[r²SCAN+SOC] monoclinic Sn2GeS4 [P2_1/m]: spin splitting ΔE_VB = 0.00 meV, valence-band spin-splitting coefficient α = 0.00 eV Å, spin-splitting energy ΔE (CB) = 0.00 meV, linear spin-splitting coefficient of the conduction band = 0.00 eV Å
[r²SCAN+SOC] monoclinic Zr(Se2O5)(SeO4) [Cc]: spin splitting ΔE_VB = 0.00 meV, spin-splitting energy ΔE (CB) = 15 meV
[r²SCAN+SOC] monoclinic CsBaVS4 [P2_1/m]: spin splitting ΔE_VB = 0.00 meV, valence-band spin-splitting coefficient α = 0.00 eV Å, spin-splitting energy ΔE (CB) = 0.00 meV, linear spin-splitting coefficient of the conduction band = 0.00 eV Å
[r²SCAN+SOC] triclinic C15H13BrN2 [P-1]: spin splitting ΔE_VB = 0.00 meV, valence-band spin-splitting coefficient α = 0.00 eV Å, spin-splitting energy ΔE (CB) = 0.00 meV, linear spin-splitting coefficient of the conduction band = 0.00 eV Å
[r²SCAN+SOC] orthorhombic ordered Cs0.5Rb1.5Se [Pmc2_1]: spin splitting ΔE_VB = 0.00 meV, valence-band spin-splitting coefficient α = 0.06 eV Å, spin-splitting energy ΔE (CB) = 0.00 meV
[r²SCAN+SOC] orthorhombic K2UOSe3 [Immm]: spin splitting ΔE_VB = 0.00 meV, valence-band spin-splitting coefficient α = 0.00 eV Å, spin-splitting energy ΔE (CB) = 0.00 meV, linear spin-splitting coefficient of the conduction band = 0.00 eV Å
[r²SCAN+SOC] triclinic HgSiSe3 [P-1]: spin splitting ΔE_VB = 0.00 meV, valence-band spin-splitting coefficient α = 0.00 eV Å, spin-splitting energy ΔE (CB) = 0.00 meV, linear spin-splitting coefficient of the conduction band = 0.00 eV Å
[r²SCAN+SOC] triclinic C17H14NOP [P-1]: spin splitting ΔE_VB = 0.00 meV, valence-band spin-splitting coefficient α = 0.00 eV Å, spin-splitting energy ΔE (CB) = 0.00 meV, linear spin-splitting coefficient of the conduction band = 0.00 eV Å
[r²SCAN+SOC] trigonal Cs3SrPb2F9 [P-3m1]: spin splitting ΔE_VB = 0.00 meV, valence-band spin-splitting coefficient α = 0.00 eV Å, spin-splitting energy ΔE (CB) = 0.00 meV, linear spin-splitting coefficient of the conduction band = 0.00 eV Å
[r²SCAN+SOC] trigonal CdAlIO6 [P-31c]: spin splitting ΔE_VB = 0.00 meV, valence-band spin-splitting coefficient α = 0.00 eV Å, spin-splitting energy ΔE (CB) = 0.00 meV, linear spin-splitting coefficient of the conduction band = 0.00 eV Å
[r²SCAN+SOC] monoclinic Tl3BS3 [P2_1/m]: spin splitting ΔE_VB = 0.00 meV, valence-band spin-splitting coefficient α = 0.00 eV Å, spin-splitting energy ΔE (CB) = 0.00 meV, linear spin-splitting coefficient of the conduction band = 0.00 eV Å
[r²SCAN+SOC] rhombohedral Ca4MgTe5 [R-3m]: spin splitting ΔE_VB = 0.00 meV, valence-band spin-splitting coefficient α = 0.00 eV Å, spin-splitting energy ΔE (CB) = 0.00 meV, linear spin-splitting coefficient of the conduction band = 0.00 eV Å